When ordered Zr<sub>0.2</sub>Ti<sub>0.8</sub>N [I4/m] (uniaxial [100] strain of -2.4%) is calculated with GFN1-xTB (tight binding), the strain-induced change in total energy is 5.205 meV per atom and the uniaxial stress σ (positive in tension) is -7.878 GPa.
When Ru<sub>2</sub>IrNi<sub>2</sub>Al<sub>5</sub> [P4mm] (+0.75% biaxial strain parallel to (001)) is calculated with MACE-MPA-0 (machine-learned potential), the strain-induced change in total energy is 1.567 meV per atom and the average in-plane stress (tensile positive) is 2.550 GPa.
When Sn<sub>3</sub>GeSi<sub>2</sub>N<sub>8</sub> [Pm] (+1.5% biaxial strain parallel to (100)) is calculated with PET-OMAD-S+D3(BJ) (machine-learned potential), the strain-induced change in total energy is 5.118 meV per atom and the average in-plane stress (tensile positive) is 4.132 GPa.
When Ga6AlP2As5 [Cm] (-0.5% uniaxial strain along [100]) is calculated with GFN1-xTB (tight binding), the strain-induced change in total energy is 0.109 meV per atom and the uniaxial stress σ (positive in tension) is -0.300 GPa.